Calculated properties

At the RPBE//rev-vdW-DF2 level, the reaction Mo(PhEt)2* + O* → Mo(cyclo[C(CHCH3)CHCHCHCHCH])(PhEt)* + OH* on Mo(110) precovered with 9.1 O per nm² (1.75 nm² cell, PhEt: ethylbenzene) (remark: includes a transfer of charge that depends on the cell, and is probably overstated) shows an activation barrier from the separately adsorbed reactants of 3.51 eV.
At the rev-vdW-DF2 level, the reaction cyclo[C(CC)CCHCCHCH]* + O* → cyclo[C(CC)CCCCHCH]* + OH* on Ru(10-11) (remark: this method missed its lab check) shows an activation barrier from the separately adsorbed reactants of 1.62 eV.